DFT results

formula	space group	method	density [g/cc]	energy above the convex hull of competing phases [meV/atom]	cohesive energy [eV atom⁻¹]	Fermi-level density of states [per eV per atom]
Nb7Ge	F4132	r2SCAN meta-GGA	8.50	-11	6.32	0.88